DFT results

Q: What does r²SCAN give for a (1 0 0)-oriented intermetallic CaMg2Cu2 surface [I4/mmm] (4.2 Å film)?
A: The surface energy is 0.87 J/m².

Task: estimate the HSE06 result for the (11-20) surface plane of cesium rubidium iodide (CsRb4I5) [R-3m] (10.4 Å film).
Answer: calculated band gap 4.37 eV